DFT results

With r2SCAN, we obtain for the (011) surface of KV4O10 (space group Cmcm) (ending in V over 2 O, O, 3 O, 2 V, KO, O, V, O, O, O, O, V, O, KO, 2 V, 3 O, O, 2 O, V, V, 2 O, O and 3 O) an outer atoms move out from slab middle (V) of -0.05 Å.
Calculations on Ca2Pd2Al(110) surface (space group C2/c) (Ca termination above Pd) with r2SCAN yield an outer atoms move out from slab middle (Ca) of -0.19 Å.
Calculations on CePtZn(001) surface (space group Pnma) (Ce termination above Pt) with r2SCAN yield an outer atoms move out from slab middle (Ce) of -0.05 Å.
With r2SCAN, we obtain for the (001) surface of NpAu2Si2 (space group I4/mmm) (ending in half a plane of Au over Si) an outer atoms move out from slab middle (Au) of -0.45 Å.